Simulation summary

SiO₂(101) (α-cristobalite, 4.9 single silanols/nm²), band of the O-H stretch of OH bonded to Si (one mode per cell) at the reacting site before the step Hf-O-H* + ZrCl4 → Hf-O-ZrCl3* + HCl (earlier: HfCl4 binds at O-H and loses Cl as HCl, then H2O replaces the grafted group's Cl with OH, releasing HCl (three times)), 1.6 nm² per periodic cell | PBEsol (remark: not checked against measurements; rough, from few k-points) | per-cell infrared absorption intensity summed over x and y in the surface plane: 200 km/mol
SiH₃Cl(ads) → SiH₃(ads) + Cl(ads) on Si-terminated PtSi(011), axes b < a < c, at an Pt precoverage of 17.7 nm⁻², slab cell with a surface area of 1.58 nm² | harmonic transition-state theory on RPBE//rev-vdW-DF2 (remark: an adsorbed state may be short-lived; it may split as it lands; the path may rise further; only an estimate, as no saddle converged; further bonds break past the saddle; the reactant is unbound in this method, so this means little) | log10 of the rate constant of the forward reaction in s⁻¹ at 200 °C: 11.3 | log10 of the rate constant of the forward reaction in s⁻¹ at 300 °C: 11.5 | log10 of the rate constant of the forward reaction in s⁻¹ at 400 °C: 11.5